Simulation summary

When Hg2SnPbS2 (space group Pm) is calculated with rVV10 (remark: doubtful: it includes the strain energy of another functional's geometry), the energy of mixing from HgSnS and HgPbS in the P3m1 structure is -10.00 meV/atom.